First-principles data

HSE06 predicts that SnPb4SSe4(1 0 0) (I4/m, No. 87) (9.5 Å film) has an electron affinity (EA) of 3.40 eV.